Ti3IrSi4 (Pm) by GGA-PBEsol -> ΔEf -0.71 eV per atom